Simulation summary

When a Ce atom occupying an Al lattice site (Ce_Al) in monoclinic indium aluminum nitride InAl7N8 (Cm, No. 8) (alloy with ordered site occupancy, 2a crystallographic site with 4 adjacent nitrogen atoms, 1.91 Å away on average) is calculated with G0W0 from r2SCAN + r2SCAN relaxation energies (remark: less sure for a partly filled d or f shell; the host's gap may be too narrow; a doubtful quasiparticle; not converged with the cell's size; not checked against measurements), the trap level Et − Ev (+/0) is 2.50 eV.
When a Gd atom occupying a Sn lattice site (Gd_Sn) in inverse spinel O4SnZn2 (P4122, No. 91) is calculated with HSE06 (remark: the host's gap may be too narrow; not checked against measurements; 4f levels left out), the trap level Et − Ev (+/−) is 0.78 eV and the trap depth Ec − Et (+/−) is 2.53 eV.
We ran r2SCAN on Ni_i in amorphous TiSi2O6 (averaged over cells with only the lowest-energy site of each counted) (remark: not checked against measurements; a learned potential made the glass) and found that its trap level Et − Ev (2+/+) is 2.10 eV.
When Co_Mo + H adatom pair in a suspended 2H-MoS2 monolayer is calculated with HSE06 (remark: such values missed their lab check), the trap level Et − Ev (0/−) is 1.51 eV, the trap depth Ec − Et (0/−) is 0.71 eV, the (0/-1) charge transition level relative to the vacuum level is -4.86 eV, the trap level Et − Ev (−/2−) is 2.45 eV, the trap depth Ec − Et (−/2−) is -0.23 eV and the (-1/-2) charge transition level relative to the vacuum level is -3.93 eV.
We ran HSE06 on an interstitial Fe atom (Fe_i) in alpha-Al2O3 (total spin moment of 3 μB in the +1 charge state and 2 μB in the 0 charge state) and found that its trap level Et − Ev (+/0) is 6.74 eV and its trap depth Ec − Et (+/0) is 1.38 eV.
When antisite Al on the N sublattice (Al_N) in wurtzite AlN (P63mc, No. 186) (total spin moment of 2 μB in the +2 charge state and 3 μB in the +1 charge state) is calculated with DD-r2SCAN, the trap level Et − Ev (2+/+) is 3.20 eV and the trap depth Ec − Et (2+/+) is 3.45 eV.
We ran HSE06 on a Ni atom occupying a B lattice site (Ni_B) in c-AsB (most stable geometry for each charge state) (remark: not checked against measurements) and found that its trap level Et − Ev (−/2−) is 1.63 eV, its shift per unit pressure of the (-1/-2) defect level measured from the valence band edge, ET − EV is -3 meV/GPa and its d(EC − ET)/dp, -1/-2 level is -4 meV/GPa.
When a F–vacancy defect pair (F_C–V_C) in 4H-CSi (hexagonal and quasi-cubic C sites, net spin 1 μB at charge +2 and 0 μB at charge +1, metastable configuration at charge +2) is calculated with DD-r2SCAN (remark: it has rearranged away from the named sites), the trap level Et − Ev (2+/+) is 0.90 eV and the trap depth Ec − Et (2+/+) is 2.60 eV.